First-principles data

At the r²SCAN+rVV10 level, a surface O atom (bonded to H and 2 Zr; donating an H bond to O; 1.0 Å below the surface's top heavy atom; one of 3 alike) of hydroxylated monoclinic (-111) ZrO2 with surface densities of 2.3 × 10¹⁴ cm⁻² terminal OH, 2.3 × 10¹⁴ cm⁻² bridging OH and 2.3 × 10¹⁴ cm⁻² H2O shows a bond length O-H of 0.97 Å, a shortest bond length O-Zr of 2.18 Å, a longest bond length O-Zr of 2.23 Å and a hydrogen-bond length from H to its acceptor (donated to O) of 2.14 Å.

At the r²SCAN+rVV10 level, a surface O atom (bonded to H and Al, and to Si of the adsorbate; 0.3 Å below the adsorbate-free surface's top heavy atom) beside intact adsorbed SiH2 on a-Al2O3 (7.2 OH/nm²) (areal coverage of 0.90 per square nanometer) (remark: one small patch, and a learned potential made the glass; the surface is metastable, as it has a lower form; at best metastable, as a reacted form is lower; a bond of the surface opens) shows a bond length O-H of 0.96 Å, a bond length O-Al of 1.84 Å and a bond length O-Si (to the adsorbate) of 1.86 Å.

According to r²SCAN+rVV10, an O atom (bonded to H and C, and to Hf of the surface) of intact adsorbed EtOH on amorphous HfO2 with 6.7 OH per nm² (coverage 0.84 per nm²) (remark: one small patch, and a learned potential made the glass) has a bond length O-H of 0.97 Å, a bond length O-C of 1.45 Å, a bond length O-Hf (to the surface) of 2.40 Å and a height above the adsorbate-free surface's top heavy atom of -1.4 Å.

According to r²SCAN+rVV10, a surface O atom (bonded to H and Si, and to Hf of the adsorbate; donating an H bond to O; level with the adsorbate-free surface's top heavy atom) beside the adsorbed product of the step O-HfCl3* + H2Se → O-HfCl2(SeH)* + HCl (earlier: HfCl4 binds at O-H and loses Cl as HCl) on (101) surface of α-cristobalite SiO2 with a single-silanol density of 4.9 nm⁻² (areal coverage of 0.61 per square nanometer) (remark: the product may have lower forms) has a bond length O-H of 0.98 Å, a bond length O-Si of 1.68 Å, a bond length O-Hf (to the adsorbate) of 2.34 Å and a hydrogen-bond length from H to its acceptor (donated to O) of 2.22 Å.

At the r²SCAN+rVV10 level, an O atom (bonded to H and C, and to Al of the surface) of intact adsorbed iPrOH on NiAl(110) (clean surface) (areal coverage of 1.08 per square nanometer) shows a bond length O-H of 0.97 Å, a bond length O-C of 1.48 Å, a bond length O-Al (to the surface) of 1.98 Å and a height above the adsorbate-free surface's top heavy atom of 2.1 Å.

At the r²SCAN+rVV10 level, an O atom (bonded to H and C) of gaseous 2,2,2-trifluoroethanol (CF3CH2OH) (isolated molecule) shows a bond length O-H of 0.96 Å and a bond length O-C of 1.40 Å.

According to r²SCAN+rVV10, a surface O atom (bonded to H and 2 La, and to Hf of the adsorbate; level with the adsorbate-free surface's top heavy atom) beside the adsorbed product of the step O-H* + O-Hf(NEtMe)3* → (O)2Hf(NEtMe)2* + HNEtMe (earlier: Hf(NEtMe)4 binds at O-H and loses NEtMe as HNEtMe) on hydroxylated hexagonal La2O3(0001), with 10.0 OH per nm² (coverage 0.83 per nm²) (remark: one of several forms of this termination; the surface is metastable, as it has a lower form; the product may have lower forms) has a bond length O-H of 0.96 Å, a shortest bond length O-La of 2.53 Å, a longest bond length O-La of 2.58 Å and a bond length O-Hf (to the adsorbate) of 2.23 Å.

According to r²SCAN+rVV10, an O atom (bonded to H and C) of intact adsorbed HCOOH on clean Ru(0001) (areal coverage of 0.99 per square nanometer) (remark: at best metastable, as a reacted form is lower) has a bond length O-H of 1.01 Å, a bond length O-C of 1.30 Å and a height above the adsorbate-free surface's top heavy atom of 3.0 Å.

At the r²SCAN+rVV10 level, a surface O atom (bonded to H and Si, and to Al of the adsorbate; donating an H bond to O; 0.1 Å below the adsorbate-free surface's top heavy atom) beside intact adsorbed AlCl3 on dimerized Si(100) (2×1) fully covered by OH/H pairs, one per dimer, with the OH groups in line along one side of the row (areal coverage of 0.85 per square nanometer) shows a bond length O-H of 0.99 Å, a bond length O-Si of 1.75 Å, a bond length O-Al (to the adsorbate) of 1.84 Å and a hydrogen-bond length from H to its acceptor (donated to O) of 1.78 Å.

According to r²SCAN+rVV10, a surface O atom (bonded to H and Si, and to Al of the adsorbate; level with the adsorbate-free surface's top heavy atom; one of 3 alike) beside intact adsorbed AlCl3 on 4H-SiC(0001), with one OH on each top Si atom (coverage 1.02 per nm²) (remark: an idealized termination) has a bond length O-H of 0.98 Å, a bond length O-Si of 1.69 Å and a bond length O-Al (to the adsorbate) of 2.04 Å.

According to r²SCAN+rVV10, a surface O atom (bonded to H and Ga, and to In of the adsorbate; donating an H bond to O; 0.2 Å below the adsorbate-free surface's top heavy atom) beside intact adsorbed InEt3 on a-InGaZnO4 (6.9 OH/nm²) (areal coverage of 0.86 per square nanometer) (remark: one small patch, and a learned potential made the glass; the surface is metastable, as it has a lower form) has a bond length O-H of 0.98 Å, a bond length O-Ga of 1.81 Å, a bond length O-In (to the adsorbate) of 2.29 Å and a hydrogen-bond length from H to its acceptor (donated to O) of 1.86 Å.

According to r²SCAN+rVV10, a surface O atom (bonded to H and 2 Mo; donating an H bond to O; 0.5 Å above the adsorbate-free surface's top heavy atom) beside reacted HCOOH (split into CHO2 (on Mo) and H (on O)) on Mo(110), with half a layer of O in threefold hollows (2×1) (coverage 0.89 per nm²) (remark: other products may be lower) has a bond length O-H of 0.97 Å, a shortest bond length O-Mo of 2.09 Å, a longest bond length O-Mo of 2.11 Å and a hydrogen-bond length from H to its acceptor (donated to O) of 2.02 Å.

According to r²SCAN+rVV10, an O atom (in CHO2; bonded to H and C) of reacted HCOOH (split into CHO2 (on Al and Ru) and H (on Ru)) on RuAl(110) (clean surface) (areal coverage of 1.00 per square nanometer) (remark: other products may be lower) has a bond length O-H of 0.97 Å, a bond length O-C of 1.34 Å and a height above the adsorbate-free surface's top heavy atom of 2.8 Å.

According to r²SCAN+rVV10, a surface O atom (bonded to H and Zn, and to Ga of the adsorbate; donating an H bond to O; 0.4 Å above the adsorbate-free surface's top heavy atom) beside the adsorbed product of the step O-H* + GaMe3 → O-GaMe2* + CH4 on hydroxylated wurtzite ZnO(0001), with 5.6 bridging OH per nm² (coverage 0.92 per nm²) (remark: the slab has an unscreened polarization field; the product may have lower forms) has a bond length O-H of 0.97 Å, a bond length O-Zn of 1.99 Å, a bond length O-Ga (to the adsorbate) of 1.98 Å and a hydrogen-bond length from H to its acceptor (donated to O) of 2.19 Å.

At the r²SCAN+rVV10 level, an O atom (bonded to H and C, and to 2 Ta of the surface) of intact adsorbed MeOH on clean Ta(110) (areal coverage of 0.81 per square nanometer) (remark: at best metastable, as a reacted form is lower) shows a bond length O-H of 0.98 Å, a bond length O-C of 1.47 Å, a shortest bond length O-Ta (to the surface) of 2.38 Å, a longest bond length O-Ta (to the surface) of 2.40 Å and a height above the adsorbate-free surface's top heavy atom of 1.9 Å.

At the r²SCAN+rVV10 level, an O atom (bonded to H and O; donating an H bond to N) of intact adsorbed H2O2 on TiN(100) (clean surface) (areal coverage of 0.86 per square nanometer) (remark: at best metastable, as a reacted form is lower) shows a bond length O-H of 1.00 Å, a bond length O-O of 1.46 Å, a hydrogen-bond length from H to its acceptor (donated to N) of 1.81 Å and a height above the adsorbate-free surface's top heavy atom of 2.7 Å.

According to r²SCAN+rVV10, a surface O atom (bonded to H and 2 Ga; donating an H bond to O; 1.7 Å below the surface's top heavy atom; one of 8 alike) of OH-terminated β-Ga2O3(010) with 5.8 terminal and 5.8 bridging hydroxyls per nm² has a bond length O-H of 0.99 Å, a shortest bond length O-Ga of 1.89 Å, a longest bond length O-Ga of 1.99 Å and a hydrogen-bond length from H to its acceptor (donated to O) of 1.87 Å.